DFT results

Task: estimate the r2SCAN meta-GGA result for an In atom (bonded to 6 O; 2.68 Å from the defect) at interstitial H (charge +1; as a hydroxyl; nearest metals Zn at 2.4 Å, Zn at 2.6 Å, In at 2.7 Å, Ga at 3.0 Å and In at 3.0 Å) in InGaZnO4 quenched into the amorphous state at 270 K ps⁻¹ (remark: not checked against measurements; a learned potential made the glass; includes a lasting rearrangement of the glass; without the cell's charged background, about 0.2 eV higher per unit of positive charge; with the core hole its sign may differ).
Answer: In 1s binding energy shift without final-state effects, relative to the In average in the defect-free film 0.13 eV and initial-state In 1s core-level binding energy shift relative to the same atom in the defect-free structure 0.31 eV